First-principles data

compound	space group	system	theory	remark	electron band mass [m0]
pyrochlore lutetium titanate	Fd$\bar{3}$m	at a pressure of 4 GPa	GGA-PBEsol	-	0.93
Ca$_{2}$Mg$_{4}$AsBi$_{3}$	P3m1	-	r²SCAN	doubtful	0.11
GaAl$_{2}$InSe$_{6}$	-	two-dimensional crystal, +3.6% in-plane biaxial strain	GLLB-SC	-	0.20
Al$_{2}$GaAs$_{3}$	Imm2	-	GGA-PBEsol	doubtful	0.32
ordered WSe$_{1.5}$Te$_{0.5}$	Pmc2$_{1}$	-	optB88-vdW	doubtful	0.46
CsTlI₂	P4/mmm	-	GGA-PBE	doubtful	0.30
Ge$_{3}$Hf$_{3}$N$_{8}$	P$\bar{6}$	-	r²SCAN	-	0.33
ordered Ga$_{0.5}$Al$_{0.5}$As	Cm	-	PW91	-	0.07
Zn$_{5}$Mg$_{3}$SSe$_{7}$	Pm	(010) biaxial strain, ε = +3%	GGA-PBE	-	0.13
Cs$_{2}$Ge$_{2}$Cl$_{3}$Br$_{3}$	Cm	+2.25% shear deformation between [001] and [010]	revPBE	doubtful: the gap is so narrow that the bands may be inverted	0.09
ordered Ag$_{2}$S$_{0.5}$Se$_{0.5}$	Amm2	-	GGA-PBE	-	0.27
w-boron nitride	P6$_{3}$mc	(11$\bar{2}$0) biaxial strain, ε = -1.6%	GFN1-xTB (tight binding)	-	0.88
vacancy-ordered double perovskite rubidium hexachlorostannate	-	uniaxially strained by -1.5% along [110]	AM05	-	0.55
LaBi2AlO6	R3	-	GGA-PBE	-	0.83
zirconium germanate	I$\bar{4}$m2	-	r²SCAN	-	0.60
ordered W$_{0.5}$Mo$_{0.5}$O$_{2}$	P$\bar{6}$m2	-	PBE+D3(BJ)	-	0.65
InBN$_{2}$	P3m1	-	GGA-PBEsol	-	0.14
AlInZnS$_{4}$	I$\bar{4}$	-	DFT-LDA	-	0.23
double perovskite cesium sodium yttrium chloride	-	at a pressure of 1.5 GPa	revPBE	-	1.36
Zn$_{2}$Cd$_{2}$STe$_{3}$	Cm	-	PBE+D3	-	0.07
Al$_{3}$AsSb$_{2}$	Imm2	-	r²SCAN	-	0.36
Pb$_{2}$Na$_{2}$Cl$_{3}$I$_{3}$	P$\bar{4}$m2	at a pressure of 1 GPa	PBEsol+D3(BJ)	-	0.40
K$_{2}$GeBr$_{6}$	Fm$\bar{3}$m	-	GGA-PBE	-	0.33
Be$_{3}$CS	P3m1	-	PBE+D3(BJ)	doubtful	0.37
NaLi3C2O6	C2/m	at 12 GPa	TPSS	-	1.74
ordered Ta$_{0.5}$Nb$_{0.5}$N	C2	uniaxially strained by -3.6% along [100]	GGA-PBE	doubtful	0.48
TiSnS3Se	P3m1	-	MS2	doubtful: the gap is so narrow that the bands may be inverted	0.64
Sc$_{2}$Ge$_{2}$S$_{5}$	P$\bar{3}$m1	-	r²SCAN	-	0.43
PbSnSSe	Amm2	+1.6% uniaxial strain along [100], other dimensions held	r²SCAN+rVV10	doubtful	0.23
Al$_{2}$ScYN$_{4}$	Pmm2	uniaxially strained by -3% along [100]	GGA-PBEsol	-	0.33
OsSbS	P2$_{1}$/c	uniaxially strained by +4.5% along [100]	DFT-LDA	-	0.69
SnSi$_{2}$O$_{6}$	C2	(100) biaxial strain, ε = +2.4%	GGA-PBEsol	-	0.58